{"compound": "ordered W₀.₅Mo₀.₅PAs", "space_group": "Cm, no. 8", "method": "PBEsol", "formation energy [eV per atom]": -0.34}